DFT results

When SnSi3O8 [C2, No. 5] ((001)-plane biaxial strain: +1%) is calculated with rigid-ion Morse (force field), the V/N is 15.1 Å^3/atom.